Simulation summary

Formula, System, Theory, Length of the new N-Al bond in the product [Å], Length of the new H-N bond in the product [Å]
clean AlN(10-10), "reaction NH3(g) → NH2* + H* (dissociative adsorption; NH2 goes to the Al atom and H to the N atom) at two top atoms that surface each other across a trough (bare Al and bare N), 1.23 nm² cell", r2SCAN+rVV10, 1.85, 1.04